## SiC (space group P63mc), interstitial C at the C core of the Frank partial of vacancy type, 4H polytype, Burgers vector 1/4[0001], line along ⟨11-20⟩, fault plane (0001), lowest core structure found, one defect per 12.3 Å of line
DFT-r2SCAN results
distance r from the core center, most stable site, charge state 0: 1.9 Å
Voronoi excess volume, before segregation, of its most favourable core site at charge 0: 1.1 %